{"formula": "C4 Ta3 Zr1", "sg": "C2/m, No. 12", "case": "uniaxially strained by +1.6% along [100], zero transverse strain", "xc": "vdW-DF-cx", "density of states N(E) averaged over approximately EF ± 0.2 eV [states/eV per atom]": 0.303}
{"formula": "Ca1 Cr1 Rh2", "sg": "P4/mmm, No. 123", "case": "pressurized to 6 GPa", "xc": "hybrid DFT (HSE06)", "density of states N(E) averaged over approximately EF ± 0.2 eV [states/eV per atom]": 0.452, "spin polarization near the Fermi level [%]": 33.90, "highest spin moment of any atom [Bohr magnetons]": 2.977}
{"formula": "CuCoSn4", "sg": "I422", "xc": "WC", "density of states N(E) averaged over approximately EF ± 0.2 eV [states/eV per atom]": 0.594}
{"formula": "Hf8Ni", "sg": "I4/mmm", "case": "on the lattice of Ta8Ni", "xc": "SOGGA", "density of states N(E) averaged over approximately EF ± 0.2 eV [states/eV per atom]": 1.247}
{"formula": "Sc6HfGeN", "sg": "F-43m", "xc": "hybrid DFT (HSE06)", "density of states N(E) averaged over approximately EF ± 0.2 eV [states/eV per atom]": 0.742}
{"formula": "ScAgZn2", "sg": "Fm-3m", "xc": "WC", "density of states N(E) averaged over approximately EF ± 0.2 eV [states/eV per atom]": 0.363, "mean magnitude of the group velocity on the Fermi surface [10⁵ m/s]": 6.004}
{"formula": "Co1 Fe4 Pb2", "sg": "R-3m, No. 166", "xc": "BEEF-vdW", "density of states N(E) averaged over approximately EF ± 0.2 eV [states/eV per atom]": 0.575, "spin polarization near the Fermi level [%]": -23.01, "highest spin moment of any atom [Bohr magnetons]": 2.574}
{"formula": "CaLaAuZn", "sg": "F-43m", "xc": "optB86b-vdW", "density of states N(E) averaged over approximately EF ± 0.2 eV [states/eV per atom]": 0.706, "mean magnitude of the group velocity on the Fermi surface [10⁵ m/s]": 4.175}
{"formula": "Al6 Co1 Cu3", "sg": "P3m1, No. 156", "xc": "mBEEF", "density of states N(E) averaged over approximately EF ± 0.2 eV [states/eV per atom]": 0.181}
{"formula": "Sn3Si6C", "sg": "Imm2", "xc": "optB86b-vdW", "density of states N(E) averaged over approximately EF ± 0.2 eV [states/eV per atom]": 0.126}
{"formula": "TiMo2Al2", "sg": "P4/mbm", "xc": "MS-B86bl", "density of states N(E) averaged over approximately EF ± 0.2 eV [states/eV per atom]": 0.349}
{"formula": "Pb1 S1", "sg": "Pm-3m, No. 221", "case": "pressurized to 1.5 GPa", "xc": "vdW-DF3-opt1", "remark": "doubtful", "density of states N(E) averaged over approximately EF ± 0.2 eV [states/eV per atom]": 0.333}
{"formula": "Ag5Al2", "sg": "I4/mmm", "case": "at 2.5 GPa", "xc": "HSE03", "density of states N(E) averaged over approximately EF ± 0.2 eV [states/eV per atom]": 0.212}
{"formula": "Ag1 F3", "sg": "C2/m, No. 12", "xc": "rev-vdW-DF2", "remark": "doubtful: a missing or small moment may come from starting with too little spin, or none", "density of states N(E) averaged over approximately EF ± 0.2 eV [states/eV per atom]": 0.648}
{"formula": "Heusler-type Mn3Si", "xc": "MS-PBEl", "density of states N(E) averaged over approximately EF ± 0.2 eV [states/eV per atom]": 0.465, "mean magnitude of the group velocity on the Fermi surface [10⁵ m/s]": 2.789, "spin polarization near the Fermi level [%]": -86.26, "highest spin moment of any atom [Bohr magnetons]": 1.406, "experiment": "ordered moment 1.7 μB (DO3, for Mn, B site, neutron diffraction)"}
{"formula": "1T-HfTe2", "sg": "P-3m1, No. 164", "case": "under uniaxial strain of +1.6% in the [11-20] direction", "xc": "r2SCAN+rVV10", "density of states N(E) averaged over approximately EF ± 0.2 eV [states/eV per atom]": 0.149}
{"formula": "MgCdCu4P4", "sg": "C2/m", "xc": "hybrid DFT (HSE06)", "density of states N(E) averaged over approximately EF ± 0.2 eV [states/eV per atom]": 0.348}
{"formula": "V2IrRh", "sg": "Cmmm", "case": "+3.6% shear strain between [100] and [001]", "xc": "r2SCAN+SOC", "density of states N(E) averaged over approximately EF ± 0.2 eV [states/eV per atom]": 0.564}
{"formula": "Cd1 I4 Nb1", "sg": "C2/m, No. 12", "case": "under +0.75% shear between [001] and [010]", "xc": "DFT-LDA", "density of states N(E) averaged over approximately EF ± 0.2 eV [states/eV per atom]": 0.671, "energy difference ΔE with respect to the unstrained lattice [meV per atom]": 0.114, "τ [GPa]": 0.160}
{"formula": "Ta3Nb4", "sg": "I4/mmm", "xc": "DFT (r2SCAN)", "density of states N(E) averaged over approximately EF ± 0.2 eV [states/eV per atom]": 1.423, "modulus of rigidity (Hill average) [GPa]": 47.91, "E_Hill [GPa]": 132.4, "second-order elastic constant C11 [GPa]": 266.5, "second-order elastic constant C12 [GPa]": 145.8, "second-order elastic constant C13 [GPa]": 148.2}
{"formula": "IrCoAl2", "sg": "P4/mmm", "case": "+1% biaxial strain in the (001) plane", "xc": "WC", "density of states N(E) averaged over approximately EF ± 0.2 eV [states/eV per atom]": 0.308, "mean magnitude of the group velocity on the Fermi surface [10⁵ m/s]": 4.077, "spin polarization near the Fermi level [%]": 17.59, "highest spin moment of any atom [Bohr magnetons]": 0.312}
{"formula": "TaMo6", "sg": "R-3m", "xc": "r2SCAN+SOC", "density of states N(E) averaged over approximately EF ± 0.2 eV [states/eV per atom]": 0.460}
{"formula": "Ag1 Al4 Cu2", "sg": "R-3m, No. 166", "case": "pressurized to 8 GPa", "xc": "DFT-LDA", "density of states N(E) averaged over approximately EF ± 0.2 eV [states/eV per atom]": 0.270}
{"formula": "Pt1 Ti7", "sg": "Fm-3m, No. 225", "xc": "vdW-DF2", "remark": "doubtful: the average over energy may be far from the value at the Fermi level itself, and can even change the other way", "density of states N(E) averaged over approximately EF ± 0.2 eV [states/eV per atom]": 1.724}
{"formula": "As1 Hg1 Sb1", "sg": "P3m1, No. 156", "xc": "optB88-vdW", "density of states N(E) averaged over approximately EF ± 0.2 eV [states/eV per atom]": 0.280}
{"formula": "Al4 Ba1", "sg": "I4/mmm, No. 139", "case": "+1.5% (001) biaxial strain", "xc": "DFT (r2SCAN)", "density of states N(E) averaged over approximately EF ± 0.2 eV [states/eV per atom]": 0.277, "energy difference ΔE with respect to the unstrained lattice [meV per atom]": 3.151, "average in-plane stress (tensile positive) [GPa]": 1.403}
{"formula": "C2 N2 Ru1 W3", "sg": "P3m1, No. 156", "xc": "DFT (PBEsol)", "density of states N(E) averaged over approximately EF ± 0.2 eV [states/eV per atom]": 0.508}
{"formula": "Mn1 Te1", "sg": "P63/mmc, No. 194", "case": "-1% (0001) biaxial strain", "xc": "DFT (PBEsol)", "remark": "doubtful", "density of states N(E) averaged over approximately EF ± 0.2 eV [states/eV per atom]": 0.374}
{"formula": "Ti4GeC2P", "sg": "P-6m2", "case": "+0.5% uniaxial strain along [11-20]", "xc": "MS-B86bl", "density of states N(E) averaged over approximately EF ± 0.2 eV [states/eV per atom]": 0.376}
{"formula": "Ag1 Al3 Ga3 Sr1", "sg": "P4mm, No. 99", "xc": "DFT (PBEsol)", "remark": "doubtful", "density of states N(E) averaged over approximately EF ± 0.2 eV [states/eV per atom]": 0.246}
{"formula": "Ni5 Si1", "sg": "P-62m, No. 189", "xc": "DFT (PBEsol)", "density of states N(E) averaged over approximately EF ± 0.2 eV [states/eV per atom]": 1.246}
{"formula": "Al1 Ga1 O2 Sc6", "sg": "Fmmm, No. 69", "case": "under uniaxial strain of -1% in the [010] direction", "xc": "r2SCAN+SOC", "density of states N(E) averaged over approximately EF ± 0.2 eV [states/eV per atom]": 0.520}